First-principles data

DFT-r2SCAN predicts that a Zn atom (bonded to 4 O; 3.99 Å from the defect) at an O vacancy (charge 0; the missing O was bonded to 2 Ga and 1 Zn; nearest metals Ga at 1.5 Å, Ga at 1.7 Å, Zn at 2.5 Å, Ga at 3.5 Å and Ga at 3.8 Å) in amorphous Ga-Zn oxide (Ga:Zn = 1:1) (remark: not checked against measurements; a learned potential made the glass; with the core hole its sign may differ) has an initial-state Zn 1s binding-energy shift (relative to its element's mean in the defect-free film) of 0.10 eV and an initial-state Zn 1s binding-energy shift (relative to the same atom without the defect) of 0.12 eV.
DFT-r2SCAN predicts that a Zn atom (with a share of the trapped electrons; neighbours O at 1.92, 2.03 and 2.11 Å; nearest metal In at 2.49 Å; 4.28 Å from the defect) at interstitial H (charge -1; as a hydroxyl; nearest metals In at 2.3 Å, In at 2.5 Å, Zn at 2.5 Å, Zn at 2.6 Å and Zn at 2.7 Å) in amorphous In-Ga-Zn oxide (In:Ga:Zn = 2:1:3) (remark: not checked against measurements; a learned potential made the glass; metals trap two of the electrons, and in HSE06 such forms are almost never as stable as charge +1; without the cell's charged background, about 0.2 eV higher per unit of positive charge; with the core hole its sign may differ) has an initial-state Zn 1s binding-energy shift (relative to its element's mean in the defect-free film) of 0.68 eV and an initial-state Zn 1s binding-energy shift (relative to the same atom without the defect) of 0.55 eV.
DFT-r2SCAN gives a Zn atom (bonded to 4 O; 3.34 Å from the defect) at an O vacancy (charge 0; the missing O was bonded to 1 Ga and 3 Zn; nearest metals Ga at 1.5 Å, Zn at 1.6 Å, Zn at 2.7 Å, Zn at 2.8 Å and Zn at 3.1 Å) in amorphous Ga-Zn-O with Ga:Zn = 1:5 (remark: not checked against measurements; a learned potential made the glass; with the core hole its sign may differ) an initial-state Zn 1s binding-energy shift (relative to its element's mean in the defect-free film) of 0.08 eV and an initial-state Zn 1s binding-energy shift (relative to the same atom without the defect) of 0.00 eV.
DFT-r2SCAN gives a Zn atom (with a share of the trapped electrons; neighbours O at 1.99, 2.13 and 2.15 Å; H at 2.20 Å; nearest metal Zn at 2.53 Å; 1.63 Å from the defect) at an O vacancy holding one H (charge -1; as H on metal; the missing O was bonded to 1 In, 1 Ga and 2 Zn; nearest metals Zn at 1.6 Å, Zn at 1.8 Å, Ga at 2.2 Å, In at 2.3 Å and Zn at 2.6 Å) in amorphous multicomponent oxide with In, Ga and Zn cations in a mole ratio of 1:3:6 (remark: not checked against measurements; a learned potential made the glass; it may ionize in a larger cell; metals trap two of the electrons, and in HSE06 such forms are almost never as stable as charge +1; without the cell's charged background, about 0.2 eV higher per unit of positive charge; with the core hole its sign may differ) an initial-state Zn 1s binding-energy shift (relative to its element's mean in the defect-free film) of 0.44 eV and an initial-state Zn 1s binding-energy shift (relative to the same atom without the defect) of 0.49 eV.
DFT-r2SCAN predicts that a Zn atom (bonded to 4 O; 2.67 Å from the defect) at interstitial H (charge -1; as a hydroxyl; nearest metals Ga at 2.5 Å, Zn at 2.6 Å, Ga at 2.7 Å, Zn at 2.7 Å and Zn at 2.7 Å) in amorphous Ga-Zn oxide (Ga:Zn = 1:2) (remark: not checked against measurements; a learned potential made the glass; metals trap two of the electrons, and in HSE06 such forms are almost never as stable as charge +1; without the cell's charged background, about 0.2 eV higher per unit of positive charge; with the core hole its sign may differ) has an initial-state Zn 1s binding-energy shift (relative to its element's mean in the defect-free film) of -0.10 eV and an initial-state Zn 1s binding-energy shift (relative to the same atom without the defect) of 0.30 eV.
DFT-r2SCAN predicts that a Zn atom (bonded to 5 O; to 4 O without the defect; 3.95 Å from the defect) at an O vacancy (charge 0; the missing O was bonded to 2 Ga and 2 Zn; nearest metals Ga at 1.6 Å, Ga at 1.8 Å, Zn at 2.5 Å, Zn at 2.6 Å and Zn at 2.8 Å) in amorphous Ga-Zn-O with Ga:Zn = 2:1 (remark: not checked against measurements; a learned potential made the glass; with the core hole its sign may differ) has an initial-state Zn 1s binding-energy shift (relative to its element's mean in the defect-free film) of -0.88 eV and an initial-state Zn 1s binding-energy shift (relative to the same atom without the defect) of -0.41 eV.